{"compound": "MoS2", "system": "sheet", "method": "PBE", "ionization potential [eV]": 5.9}
{"compound": "BiTeI", "space_group": "P3m1", "system": "two-dimensional crystal, number of layers: 3", "method": "LDA", "remark": "doubtful", "ionization potential [eV]": 4.8}
{"compound": "zircon-type HfSiO₄(110) slab", "system": "thickness t = 9.4 Å", "method": "LDA", "ionization potential [eV]": 8.2}
{"compound": "half-Heusler LiCdAs(110) slab", "space_group": "F-43m", "system": "thickness t = 8.9 Å", "method": "PBE", "ionization potential [eV]": 4.2}
{"compound": "GeSi₅(100) slab", "space_group": "Imm2", "system": "7.8 Å layer with hydrogen surface passivation", "method": "PBEsol", "ionization potential [eV]": 4.7}
{"compound": "Sb4SSe2Te3", "space_group": "Cm", "system": "sheet, 1 layer", "method": "PBE+D3(BJ)", "remark": "doubtful", "ionization potential [eV]": 5.2}
{"compound": "ScGaN₂(11-20) slab", "space_group": "P3m1", "system": "thickness t = 5.0 Å", "method": "PBEsol", "ionization potential [eV]": 4.5}
{"compound": "NbOI₂", "space_group": "C2", "system": "two-dimensional crystal, number of layers: 3", "method": "optB86b-vdW", "ionization potential [eV]": 5.4}
{"compound": "In₂GaSb₃(010) slab", "space_group": "Imm2", "system": "thickness t = 13.5 Å", "method": "LDA", "ionization potential [eV]": 4.6}
{"compound": "AlN", "system": "(10-10) thin film, approximately 8 Å thick, with B on the outermost Al sites", "method": "r2SCAN", "ionization potential [eV]": 6.7}
{"compound": "Bi2Sb4Se6Te3", "space_group": "C2/m", "system": "sheet, 2 layers", "method": "PBEsol+D3(BJ)", "ionization potential [eV]": 5.1}
{"compound": "Li4GeSiS6", "space_group": "Cm", "system": "(010) surface, 5.9 Å film", "method": "PBE", "ionization potential [eV]": 5.8}
{"compound": "ferroelectric orthorhombic ZrO₂(100) slab", "system": "thickness t = 5.3 Å", "method": "r2SCAN", "ionization potential [eV]": 7.7}
{"compound": "beta-Ge3N4", "space_group": "P63/m", "system": "(0001) surface, 7.7 Å film", "method": "HSE06", "ionization potential [eV]": 6.8}
{"compound": "1T-SnSSe", "system": "two-dimensional crystal, 1-layer slab", "method": "PBE+D3(BJ)", "remark": "doubtful", "ionization potential [eV]": 6.0}
{"compound": "ferroelectric NaNO₂(010) slab", "system": "thickness t = 11.0 Å", "method": "PBE", "ionization potential [eV]": 6.3}
{"compound": "AlInGa10Te10Se2", "system": "sheet", "method": "PBE", "remark": "doubtful", "ionization potential [eV]": 5.2}
{"compound": "Pb₂SeTe(11-20) slab", "space_group": "R-3m", "system": "thickness t = 4.5 Å", "method": "PBE", "ionization potential [eV]": 4.8}
{"compound": "WMoO6", "space_group": "Pm", "system": "sheet, 1 layer", "method": "rVV10", "remark": "doubtful", "ionization potential [eV]": 8.8}
{"compound": "chalcopyrite MgSnAs₂(110) slab", "system": "thickness t = 8.6 Å", "method": "HSE06@PBE", "ionization potential [eV]": 5.5}
{"compound": "In₂TeSe", "space_group": "R3m", "system": "two-dimensional crystal, number of layers: 2", "method": "HSE06@PBE", "remark": "doubtful", "ionization potential [eV]": 5.4}
{"compound": "TiBi₂AlO₆(11-20) slab", "space_group": "R-3", "system": "thickness t = 5.5 Å", "method": "PBEsol", "ionization potential [eV]": 3.6}
{"compound": "KNaTe(001) slab", "space_group": "Pnma", "system": "thickness t = 18.5 Å", "method": "HSE06@PBE", "ionization potential [eV]": 4.0}
{"compound": "GaSb", "system": "(110) thin film, approximately 13 Å thick, with P on the outermost Sb sites", "method": "PBE", "ionization potential [eV]": 4.7}
{"compound": "Ga2AsBi", "space_group": "P3m1", "system": "(11-20) surface, 6.5 Å film", "method": "PBEsol+D3(BJ)", "ionization potential [eV]": 4.7}
{"compound": "delafossite CuGaO2", "space_group": "R-3m", "system": "(11-20) surface, 7.4 Å film", "method": "optB88-vdW", "ionization potential [eV]": 4.9}
{"compound": "TlBiSSe(100) slab", "space_group": "C2/m", "system": "thickness t = 15.1 Å", "method": "PBE", "ionization potential [eV]": 4.3}
{"compound": "GeC", "system": "neutral C vacancy in a sheet, supercell size: 32 atoms", "method": "HSE06+D3(BJ)", "remark": "doubtful", "ionization potential [eV]": 4.7}
{"compound": "CdIn₄As₄S(11-20) slab", "space_group": "R3m", "system": "thickness t = 6.5 Å", "method": "r²SCAN+D3(BJ)", "ionization potential [eV]": 5.2}
{"compound": "zinc-blende CdTe(110) slab", "system": "thickness t = 9.3 Å", "method": "PBE", "ionization potential [eV]": 5.2, "experiment": "ionisation energy 5.79 eV (single crystal, (110) face, 1x1 surface)"}
{"compound": "chlorargyrite (AgCl)", "system": "(001)-oriented surface, thickness t = 13.6 Å", "method": "PBE", "ionization potential [eV]": 5.4, "experiment": "AgCl (Fm-3m): ionisation energy 7.55 eV (UPS)"}
{"compound": "rock-salt PbSe(001) slab", "space_group": "Fm-3m", "system": "thickness t = 12.2 Å", "method": "PBEsol", "ionization potential [eV]": 4.5}